Calculated properties

* trigonal MgCd$_3$Zn$_2$O$_6$ (P3m1, no. 156), neutral antisite Cd on the Mg sublattice, 48-atom simulation cell: r²SCAN avg. 1NN radial relaxation around the defect (+ outward, − inward) 0.177 Å, maximum host-atom displacement 0.198 Å
* monoclinic NiCu$_2$ (C2/m, no. 12), (110) face, 4.9 Å thick film: EAM (force field) specific surface energy 2.60 J/m^2
* CuPt-ordered AlGaAs2 (R3m), (11-20) surface, 8.0 Å film: HSE06@PBE calculated band gap 1.67 eV
* TiAl3-type Pd$_3$In, (100) face, 6.1 Å thick film: PBE density of states within about 0.2 eV of the Fermi energy 0.737 states/eV per atom
* monoclinic TaW (C2/m, no. 12), (100) face, 6.4 Å thick film: PBEsol electron work function 4.11 eV
* monoclinic MoReS$_2$Se$_2$ (Cm, no. 8): PBE+rVV10L density of states within about 0.2 eV of the Fermi energy 0.415 states/eV per atom
* molybdite (molybdenum(VI) oxide), two-dimensional (2D) nanosheet, 1 ML: LDA IP 8.74 eV; vs measured: MoO3 (Pnma): ionisation energy = 9.5 eV
* YSc2AlN4 (Cm), O substituting for N (next to 1 Al, 4 Sc and 1 Y), 1 in 16: MACE-MPA-0 (machine-learned potential) substitution energy E$_{sub}$ -3.29 eV